When an isolated system of one neutral ruthenium atom and one neutral lead atom (lowest electronic state found, head-on collision, vs. center-of-mass energy) is calculated with scalar-relativistic CCSD(T) (remark: not checked against measurements; lacks spin-orbit coupling, which matters here), the distance of closest approach (at 1 eV) is 1.996 Å, the distance of closest approach (at 3 eV) is 1.914 Å, the distance of closest approach (at 100 eV) is 1.259 Å and the distance of closest approach (at 300 eV) is 1.001 Å.
We ran scalar-relativistic Hartree-Fock on an isolated system of one neutral osmium atom and one neutral iridium atom (lowest electronic state found, head-on collision, vs. center-of-mass energy) (remark: not checked against measurements; lacks spin-orbit coupling, which matters here) and found that its distance of closest approach (at 3 eV) is 1.948 Å, its distance of closest approach (at 10 eV) is 1.710 Å, its distance of closest approach (at 30 eV) is 1.468 Å, its distance of closest approach (at 100 eV) is 1.225 Å and its distance of closest approach (at 300 eV) is 1.002 Å.
We ran scalar-relativistic MP2 on an isolated system of one neutral lanthanum atom and one neutral lead atom (lowest electronic state found, head-on collision, vs. center-of-mass energy) (remark: not checked against measurements; lacks spin-orbit coupling, which matters here; less sure, as one determinant describes the pair poorly) and found that its distance of closest approach (at 3 eV) is 2.139 Å and its distance of closest approach (at 10 eV) is 1.925 Å.